Calculated properties

Crystal; Symmetry; Case; Functional; Remark; Result; experimental value
KNbO₃; R3̄; -; HSE03; -; calculated smallest direct gap 5.334 eV; -
CTe₂; Pa3̄; 3 GPa; r²SCAN+D3(BJ); -; calculated smallest direct gap 0.987 eV; -
monoclinic Ga₂O₃; -; (001) biaxial strain, ε = +2%; B3PW91; -; calculated smallest direct gap 4.099 eV; unstrained Ga2O3 (β, C2/m): smallest direct gap = 4.9 eV (ARPES)
Sn₅S₂Se₂Te; R3m; -; HSE06; -; calculated smallest direct gap 0.360 eV; -
YNbN2; P63/mmc; +3% biaxial strain in the (0001) plane; HISS; -; "calculated smallest direct gap 1.066 eV; energy relative to the unstrained cell 37.60 meV/atom; mean in-plane stress, positive in tension 16.14 GPa"; -
MgZnPbSnS4; P2/m; +2.4% uniaxial strain along [010]; BLYP+D3; doubtful: the gap is so narrow that the bands may be crossed or inverted; calculated smallest direct gap 0.170 eV; -
KAlPH; P6₃mc; -; optPBE-vdW; -; calculated smallest direct gap 2.943 eV; -
Be₂Hg₄TeSe₅; Cm; ε_biax = -4.5% in the (001) plane, all other strains zero; PBEsol; -; calculated smallest direct gap 0.292 eV; -
Y₂ScInN₄; P4mm; (001) biaxial strain, ε = +1%; HSE06; -; calculated smallest direct gap 1.477 eV; -
Al₂S₃; Imm2; -; HSE06; -; calculated smallest direct gap 3.055 eV; Al2S3 (P61): band gap = 4.1 eV
BaPb₂F₆; Immm; 7.5 GPa; HSE06; -; calculated smallest direct gap 6.246 eV; -
zinc-blende CdS; F-43m; +2% uniaxial strain along [110], other dimensions held; PBEsol; -; calculated smallest direct gap 0.902 eV; unstrained CdS (zincblende, F-43m): band gap = 2.4 eV (300 K, direct)